First-principles data

According to r²SCAN, Pb2CuNpS5 (space group Cmc21) has a local magnetic moment on Cu of -0.18 μ_B and a local magnetic moment on Np of 2.56 μ_B.